Calculated properties

formula  functional  remark  thermochemical threshold at 0 K [eV]
the gas-phase dissociative ionization e⁻ + MoH(CO)2 → Mo(CO)2 + H⁺ + 2 e⁻  r2SCAN-D4//ωB97X-D3(BJ)  not checked against measurements; a ground state's spin is unsure  16.39